Q: What does TASK on r2SCAN geometries give for rhombohedral InGaZnO₄ (R3m) with Ta substituting for 25% of the In (3.1×10²¹ dopants per cm³) (crystal with Ga and Zn in separate layers, periodic array of neutral dopants, at the undoped r2SCAN lattice, no spin-orbit coupling) (remark: not checked against measurements; dopant states pin the Fermi level, so the carrier count is an estimate)?
A: The mean energy of the minority-spin Ta d level in the conduction band (above the valence band edge) is 5.91 eV, the bottom of the minority-spin Ta d level in the conduction band (above the valence band edge) is 4.99 eV, the top of the minority-spin Ta d level in the conduction band (above the valence band edge) is 7.43 eV, the filling of the minority-spin Ta d level in the conduction band is 0.0 % and the share on Ta of the minority-spin Ta d level in the conduction band is 51 %.